DFT-PBE gives SnSi7 (Pm) ((100)-plane biaxial strain: +0.75%) an a-axis lattice constant of 6.515 angstrom, a b of 3.977 angstrom, a c lattice constant of 6.905 angstrom, a density ρ of 2.926 g/cm³, an average nearest-neighbor distance of 2.399 angstrom and a shortest Si–X distance (X in the first shell) of 2.335 angstrom.

HSE06@PBE gives C7Si (P3m1) a calculated direct band gap of 4.358 eV.

DFT-PBEsol gives SrSnPb2 (P4/mmm) (at 0.5 GPa) (remark: doubtful) a DOS near E_F (about ±0.2 eV) of 0.348 states/eV per atom and an average Fermi velocity of 4.863 10⁵ m/s.

Measurements on FePSe3 (R-3) find a = 6.26, c = 19.8 Å (single crystal). r2SCAN+rVV10 gives FePSe3 (R-3) an a-axis lattice constant of 6.083 angstrom, a c lattice constant of 18.74 angstrom, a density ρ of 5.371 g/cm³ and an average nearest-neighbor distance of 2.274 angstrom.

MACE-MPA-0 (machine-learned potential) predicts that WTiV2O8 (P2/m) has a cell volume per atom of 11.1 Å³/atom.

WC gives K2MgHfO4 (C2/m) (uniaxial strain ε = +2% along [001]) a directionally averaged hole effective mass (harmonic mean) of 2.014 m_e.

DFT-PBE gives NaLiMn4S8 (F-43m) (remark: doubtful: it includes the strain energy of another functional's geometry) a ΔE_f of -0.67 eV/atom.

DFT-r2SCAN gives SnSi3CGe3 (Pm) a shortest Sn–X distance (X in the first shell) of 2.263 angstrom and a longest Sn bond length in the first coordination shell of 2.263 angstrom.

r2SCAN+D3(BJ) predicts that GaBN2 (Pmm2) (lattice fixed to that of AlBN2) has an electron band mass of 0.50 m_e.

rev-vdW-DF2 predicts that hcp Sn (P63/mmc) has a DOS near E_F (about ±0.2 eV) of 0.565 states/eV per atom.

PBE+D3(BJ) predicts that NaGaSe2 (P-6m2) (lattice fixed to that of InGaSe2) (remark: without LO-TO splitting) has a highest Γ-point phonon frequency of 273 cm⁻¹.

DFT-PBE predicts that a 2D form of HfVSe2Te2 has a magnetic moment of 0.23 Bohr magnetons per atom.

HSE03 predicts that WPtS2Se2 (C2/m) has a calculated band gap E_g of 0.00 eV.

PW91 gives Ti3Ru5 (Im-3m) (remark: doubtful: it includes the strain energy of another functional's geometry) a ΔE_f of -0.38 eV/atom.

DFT-PBEsol gives Tl3AsSe2S (Cm) a calculated band gap E_g of 0.33 eV.

DFT-PBE gives NiCoIn (P63/mmc) a density ρ of 9.114 g/cm³, an average nearest-neighbor distance of 2.536 angstrom, an a-axis lattice constant of 4.346 angstrom, a c lattice constant of 5.178 angstrom and an average Co-site bond length (11 nearest neighbors) of 2.695 angstrom.